[r2SCANh] B13C3N12 (No. 164): net magnetic moment μ = 0.00 μB per atom
[r2SCAN] CaCoSi2 (No. 11): net magnetic moment μ = 0.00 μB per atom
[r2SCAN+U] Ba2NiPtO6 (P31m): net magnetic moment μ = 0.00 μB per atom
[r2SCAN] Li2Ta5Os3Ir3Al2Sn3 (No. 5): net magnetic moment μ = 0.00 μB per atom
[r2SCAN+rVV10] Mg10Sb2Te7 (No. 119): net magnetic moment μ = 0.00 μB per atom
[r2SCAN+rVV10] Sr3Al2N4 (No. 52): net magnetic moment μ = 0.00 μB per atom
[r2SCAN] Sc2NiAs (No. 59): net magnetic moment μ = 0.00 μB per atom
[r2SCANh] Li2Mo3Se4 (No. 1): net magnetic moment μ = 0.00 μB per atom
[r2SCAN] Zn4Ti3Ge3O16 (No. 1): net magnetic moment μ = 0.00 μB per atom
[r2SCAN] ScInS3 (No. 62): net magnetic moment μ = 0.00 μB per atom
[r2SCAN] Fe4Pd5B (No. 1): net magnetic moment μ = 1.30 μB per atom
[r2SCAN+U+rVV10] CuCr2O6(OH)2 (No. 14): net magnetic moment μ = 0.00 μB per atom